| crystal | space group | case | theory | result |
|---|---|---|---|---|
| Cu2HgSiSTe2Se | Cm | +3.6% shear strain between [001] and [010] | r2SCAN meta-GGA | strain energy E_s 2.671 meV per atom; stress in shear 0.971 GPa |
| B20 RuGe | - | ε_[110] = -0.5%, uniaxial | DFT (PBEsol) | strain energy E_s 0.272 meV per atom; σ (uniaxial, tension positive) -1.244 GPa |
| orthorhombic HgMg3Te4 | #38 | ε_[001] = -2%, uniaxial | SevenNet-l3i5+D3(BJ) (machine-learned potential) | strain energy E_s 0.671 meV per atom; σ (uniaxial, tension positive) -0.311 GPa |
| hexagonal ZnO | #186 | (11-20)-plane biaxial strain: +0.5% | r2SCAN meta-GGA | strain energy E_s 0.358 meV per atom; average in-plane stress (σ_xx + σ_yy)/2 (tensile > 0) 0.978 GPa |
| Ti3TaNb2W3Al3 | Imm2 | +2% biaxial strain in the (001) plane, other dimensions held | HISS+SOC | strain energy E_s 17.07 meV per atom; average in-plane stress (σ_xx + σ_yy)/2 (tensile > 0) 8.081 GPa |
| orthorhombic Ca2PF | #59 | biaxially strained by +3% in the (001) plane, cell otherwise fixed | MS1 | strain energy E_s 15.78 meV per atom; average in-plane stress (σ_xx + σ_yy)/2 (tensile > 0) 3.769 GPa |
| Li4NCl | R-3m | +1% biaxial strain in the (0001) plane | DFT (PBEsol) | strain energy E_s 0.844 meV per atom; average in-plane stress (σ_xx + σ_yy)/2 (tensile > 0) 1.101 GPa |
| wurtzite-derived Zn3MoN4 | - | biaxially strained by -3% in the (001) plane, cell otherwise fixed | vdW-DF-cx | strain energy E_s 25.86 meV per atom; average in-plane stress (σ_xx + σ_yy)/2 (tensile > 0) -12.06 GPa |